Computed values

Compound, Space group, Case, Theory, Density of states within about 0.4 eV of the Fermi level [states/eV per atom]
CeCu2SiGe, I4mm, "Ni substituting for Cu, 25% Ni", PBE, 1.388
HfTa2C3, P-3m1, "W substituting for Ta, 1 in 8", revTPSS, 0.294